First-principles data

[HSE06] Mg3CdTe4 (P-43m), interstitial Cr, an ordered alloy (remark: a lower state may be missing; this method missed its lab check on levels): zero phonon line (electron capture at charge +2) = 2.40 eV, relaxation energy (electron capture at charge +2) = 0.29 eV, mean phonon energy (electron capture at charge +2) = 21 meV, lower bound on the Huang Rhys factor (electron capture at charge +2) = 13.8, classical barrier to nonradiative capture (electron capture at charge +2) = 3.88 eV, emission peak if radiative (electron capture at charge +2) = 2.11 eV
[PBEsol ΔSCF on r2SCAN geometries] gallium monoarsenide (GaAs), V_As–Mg_Ga pair, charge 0, atom: As with 3 Ga at 2.42 to 2.44 Å and 1 Mg at 2.60 Å, 2.6 Å from the defect (remark: such values missed their lab check; one k-point can split like atoms by about 0.3 eV): core-level As 3d binding-energy shift (relative to the perfect crystal) = -0.40 eV